formula, case, method, remark, reaction energy (from the separated reactants to the adsorbed products) [eV]
clean Cu(111) surface, "reaction Co(CO)3(NO) → Co(CO)3* + NO*, lateral cell area: 0.88 nm²", optB88-vdW//r2SCAN+rVV10, not checked against measurements; a structure isn't fully relaxed, -0.83